Computed values

DFT (LDA) predicts that Cl<sub>6</sub>HfKRb in F-43m (remark: doubtful) has a conduction-band effective mass of 1.80 m₀.

r2SCAN+rVV10 gives an isolated sheet of PtSSe<sub>3</sub>Sn in Pm (1 layer) a conduction-band effective mass of 0.48 m₀.

DFT (LDA) gives an isolated sheet of GeO<sub>2</sub>Sn (remark: doubtful: it relaxed to a cell whose proportions differ from the given one's by over 8%) a conduction-band effective mass of 0.57 m₀.

r2SCAN+D3(BJ) gives MoTe<sub>4</sub>W in Cm (remark: doubtful) a conduction-band effective mass of 0.53 m₀.